DFT results

Compound; Case; Method; Remark; Segregation energy from the same sort of site in bulk MoSi2 (negative if bound) (most stable site) [eV]
interstitial O at the (112)[1-10] symmetric tilt grain boundary in C11b MoSi2; 1.22 solutes per nm² of boundary; RPBE; not checked against measurements; -1.64